{"compound": "alpha-divanadium pentoxide", "space_group": "Pmmn", "method": "r2SCAN+rVV10//rev-vdW-DF2", "remark": "not checked against measurements; has imaginary modes", "free energy of formation at 200 °C from solid vanadium and O2 gas at 1 bar, with harmonic phonons [eV atom⁻¹]": -2.168, "free energy of formation at 300 °C from solid vanadium and O2 gas at 1 bar, with harmonic phonons [eV atom⁻¹]": -2.104, "free energy of formation at 400 °C from solid vanadium and O2 gas at 1 bar, with harmonic phonons [eV atom⁻¹]": -2.040}
{"compound": "dirhodium trioxide(II)", "method": "optB88-vdW//rev-vdW-DF2", "remark": "not checked against measurements", "free energy of formation at 200 °C from solid rhodium and O2 gas at 1 bar, with harmonic phonons [eV atom⁻¹]": -0.603, "free energy of formation at 300 °C from solid rhodium and O2 gas at 1 bar, with harmonic phonons [eV atom⁻¹]": -0.544, "free energy of formation at 400 °C from solid rhodium and O2 gas at 1 bar, with harmonic phonons [eV atom⁻¹]": -0.484}
{"compound": "tetragonal AlPt3", "space_group": "P4/mbm", "method": "rev-vdW-DF2", "remark": "not checked against measurements", "temperature-dependent free energy of formation evaluated at 200 °C in the harmonic approximation [eV atom⁻¹]": -0.689, "temperature-dependent free energy of formation evaluated at 300 °C in the harmonic approximation [eV atom⁻¹]": -0.688, "temperature-dependent free energy of formation evaluated at 400 °C in the harmonic approximation [eV atom⁻¹]": -0.686}
{"compound": "monoclinic molybdenum(III) chloride", "space_group": "C2/c", "method": "rev-vdW-DF2", "remark": "not checked against measurements; open d shells are described poorly without a U", "free energy of formation at 200 °C from solid molybdenum and Cl2 gas at 1 bar, with harmonic phonons [eV atom⁻¹]": -0.748, "free energy of formation at 300 °C from solid molybdenum and Cl2 gas at 1 bar, with harmonic phonons [eV atom⁻¹]": -0.687, "free energy of formation at 400 °C from solid molybdenum and Cl2 gas at 1 bar, with harmonic phonons [eV atom⁻¹]": -0.627}
{"compound": "D023 hafnium trialuminide", "method": "RPBE//rev-vdW-DF2", "remark": "not checked against measurements", "temperature-dependent free energy of formation evaluated at 200 °C in the harmonic approximation [eV atom⁻¹]": -0.358, "temperature-dependent free energy of formation evaluated at 300 °C in the harmonic approximation [eV atom⁻¹]": -0.352, "temperature-dependent free energy of formation evaluated at 400 °C in the harmonic approximation [eV atom⁻¹]": -0.346}
{"compound": "orthorhombic I3OW", "space_group": "Pnnm", "method": "rev-vdW-DF2", "remark": "not checked against measurements; open d shells are described poorly without a U", "Gibbs free energy of formation at 200 °C in the harmonic approximation, from solid W, O2 gas at 1 bar and I2 gas at 1 bar [eV atom⁻¹]": -0.611, "Gibbs free energy of formation at 300 °C in the harmonic approximation, from solid W, O2 gas at 1 bar and I2 gas at 1 bar [eV atom⁻¹]": -0.546, "Gibbs free energy of formation at 400 °C in the harmonic approximation, from solid W, O2 gas at 1 bar and I2 gas at 1 bar [eV atom⁻¹]": -0.483}
{"compound": "Pd8Al21", "space_group": "I41/a", "method": "r2SCAN+rVV10//rev-vdW-DF2", "remark": "not checked against measurements; counts from a falsely ferromagnetic state of an element", "temperature-dependent free energy of formation evaluated at 200 °C in the harmonic approximation [eV atom⁻¹]": -0.541, "temperature-dependent free energy of formation evaluated at 300 °C in the harmonic approximation [eV atom⁻¹]": -0.540, "temperature-dependent free energy of formation evaluated at 400 °C in the harmonic approximation [eV atom⁻¹]": -0.538}
{"compound": "monoclinic molybdenum(IV) bromide", "space_group": "C2/m", "method": "RPBE//rev-vdW-DF2", "remark": "not checked against measurements; open d shells are described poorly without a U", "free energy of formation at 200 °C from solid molybdenum and Br2 gas at 1 bar, with harmonic phonons [eV atom⁻¹]": -0.130, "free energy of formation at 300 °C from solid molybdenum and Br2 gas at 1 bar, with harmonic phonons [eV atom⁻¹]": -0.066, "free energy of formation at 400 °C from solid molybdenum and Br2 gas at 1 bar, with harmonic phonons [eV atom⁻¹]": -0.003}
{"compound": "monoclinic pentascandium octachloride", "space_group": "C2/m", "method": "RPBE//rev-vdW-DF2", "remark": "not checked against measurements; has imaginary modes; open d shells are described poorly without a U", "free energy of formation at 200 °C from solid scandium and Cl2 gas at 1 bar, with harmonic phonons [eV atom⁻¹]": -1.455, "free energy of formation at 300 °C from solid scandium and Cl2 gas at 1 bar, with harmonic phonons [eV atom⁻¹]": -1.406, "free energy of formation at 400 °C from solid scandium and Cl2 gas at 1 bar, with harmonic phonons [eV atom⁻¹]": -1.358}
{"compound": "Th3P4-type trihafnium tetranitride", "method": "r2SCAN+rVV10//rev-vdW-DF2", "remark": "not checked against measurements", "free energy of formation at 200 °C from solid hafnium and N2 gas at 1 bar, with harmonic phonons [eV atom⁻¹]": -1.620, "free energy of formation at 300 °C from solid hafnium and N2 gas at 1 bar, with harmonic phonons [eV atom⁻¹]": -1.565, "free energy of formation at 400 °C from solid hafnium and N2 gas at 1 bar, with harmonic phonons [eV atom⁻¹]": -1.512}
{"compound": "D022 VAl3", "space_group": "I4/mmm", "method": "optB88-vdW//rev-vdW-DF2", "remark": "not checked against measurements", "temperature-dependent free energy of formation evaluated at 200 °C in the harmonic approximation [eV atom⁻¹]": -0.244, "temperature-dependent free energy of formation evaluated at 300 °C in the harmonic approximation [eV atom⁻¹]": -0.236, "temperature-dependent free energy of formation evaluated at 400 °C in the harmonic approximation [eV atom⁻¹]": -0.228}
{"compound": "D022 Al3Ta", "space_group": "I4/mmm", "method": "RPBE//rev-vdW-DF2", "remark": "not checked against measurements", "temperature-dependent free energy of formation evaluated at 200 °C in the harmonic approximation [eV atom⁻¹]": -0.273, "temperature-dependent free energy of formation evaluated at 300 °C in the harmonic approximation [eV atom⁻¹]": -0.266, "temperature-dependent free energy of formation evaluated at 400 °C in the harmonic approximation [eV atom⁻¹]": -0.259}
{"compound": "tetragonal molybdenum boride Mo3B2", "space_group": "P4/mbm", "method": "r2SCAN+rVV10//rev-vdW-DF2", "remark": "not checked against measurements", "temperature-dependent free energy of formation evaluated at 200 °C in the harmonic approximation [eV atom⁻¹]": -0.429, "temperature-dependent free energy of formation evaluated at 300 °C in the harmonic approximation [eV atom⁻¹]": -0.431, "temperature-dependent free energy of formation evaluated at 400 °C in the harmonic approximation [eV atom⁻¹]": -0.433}
{"compound": "rhombohedral B13C2", "space_group": "R-3m", "method": "rev-vdW-DF2", "remark": "not checked against measurements", "temperature-dependent free energy of formation evaluated at 200 °C in the harmonic approximation [eV atom⁻¹]": -0.095, "temperature-dependent free energy of formation evaluated at 300 °C in the harmonic approximation [eV atom⁻¹]": -0.096, "temperature-dependent free energy of formation evaluated at 400 °C in the harmonic approximation [eV atom⁻¹]": -0.097}
{"compound": "B82-AlZr2", "space_group": "P6_3/mmc", "method": "rev-vdW-DF2", "remark": "not checked against measurements", "temperature-dependent free energy of formation evaluated at 200 °C in the harmonic approximation [eV atom⁻¹]": -0.345, "temperature-dependent free energy of formation evaluated at 300 °C in the harmonic approximation [eV atom⁻¹]": -0.341, "temperature-dependent free energy of formation evaluated at 400 °C in the harmonic approximation [eV atom⁻¹]": -0.337}
{"compound": "FeSi-type AlPt", "method": "r2SCAN+rVV10//rev-vdW-DF2", "remark": "not checked against measurements", "temperature-dependent free energy of formation evaluated at 200 °C in the harmonic approximation [eV atom⁻¹]": -1.076, "temperature-dependent free energy of formation evaluated at 300 °C in the harmonic approximation [eV atom⁻¹]": -1.072, "temperature-dependent free energy of formation evaluated at 400 °C in the harmonic approximation [eV atom⁻¹]": -1.069}